Y3GaSi3 (Imm2, no. 44)
functional: r²SCAN
permittivity at 633 nm (ε1): 8.8
permittivity at 633 nm (ε2): 21